Calculated properties

- Hf4NiGe4 in C2/m, #12, elements: metals: DFT (r2SCAN) lowest E_f (antisite pair) 1.46 eV
- mawbyite (PbFe2(AsO4)2(OH)2): r2SCAN+U lowest E_f (antisite pair) 2.48 eV
- Nd2Fe4Co13 in R3m: DFT (r2SCAN) lowest E_f (antisite pair) -0.07 eV
- MnGaGe in P4/nmm: DFT (r2SCAN) lowest E_f (antisite pair) 0.19 eV
- ZrGeTe3 in R-3, #148, elements: metals: DFT (r2SCAN) lowest E_f (antisite pair) 0.13 eV
- Cu2AlBSe4 in I-4, #82: DFT (r2SCAN) lowest E_f (antisite pair) 0.32 eV
- V3Zn3N in Fd-3m, #227: DFT (r2SCAN) lowest E_f (antisite pair) 2.69 eV
- Fe3Al2Ge in P6_3/mmc, #194: DFT (r2SCAN) lowest E_f (antisite pair) 0.96 eV
- MnNi3Ge2 in P2_1/m, #11, elements: metals: DFT (r2SCAN) lowest E_f (antisite pair) 0.42 eV
- AsTe in Fm-3m, #225: DFT (r2SCAN) lowest E_f (antisite pair) 0.13 eV
- RhPt2 in I4/mmm: DFT (r2SCAN) lowest E_f (antisite pair) 0.11 eV
- Ca5Sn2As6 in Pbam, #55: DFT (r2SCAN) lowest E_f (antisite pair) 2.02 eV
- KSrP in Pnma, #62: DFT (r2SCAN) lowest E_f (antisite pair) 0.64 eV
- HfCoSi in Pnma, #62: DFT (r2SCAN) lowest E_f (antisite pair) 2.55 eV
- Pd2In in Pnma: DFT (r2SCAN) lowest E_f (antisite pair) 1.32 eV
- CaZrP2 in R-3m, #166: DFT (r2SCAN) lowest E_f (antisite pair) 1.08 eV
- Sc4ZnAl3 in R-3m, #166: DFT (r2SCAN) lowest E_f (antisite pair) -0.02 eV
- MgGeO3 ilmenite: r2SCAN+U lowest E_f (antisite pair) 1.94 eV
- CaCo2AsN in Cmcm: r2SCAN+rVV10 lowest E_f (antisite pair) 3.29 eV
- Cu2HgSiS4 in Pmn21: DFT (r2SCAN) lowest E_f (antisite pair) 0.40 eV
- NaBeAs in P6_3/mmc, #194: DFT (r2SCAN) lowest E_f (antisite pair) 3.30 eV
- Cu3TaS4 in I-42m, #121: DFT (r2SCAN) lowest E_f (antisite pair) 3.23 eV
- TbCu4Al8 in I4/mmm: DFT (r2SCAN) lowest E_f (antisite pair) 0.49 eV
- Y2Cu7 in R-3m, #166: DFT (r2SCAN) lowest E_f (antisite pair) 1.39 eV